InGaZnO4 in the amorphous state, Zn atom (bonded to 4 O and 1 H; to 5 O without the defect; 1.80 Å from the defect) at an O vacancy holding two H (charge 0; as two H on metals; the missing O was bonded to 2 In, 1 Ga and 1 Zn; nearest metals Ga at 2.1 Å, In at 2.2 Å, Zn at 2.3 Å, In at 2.5 Å and Zn at 3.2 Å) / HSE06 on r2SCAN geometries (remark: such values missed their lab check; a learned potential made the glass; the sign means little, as η is near 1) / C_Q (e²qQ/h) of ⁶⁷Zn -19.6 MHz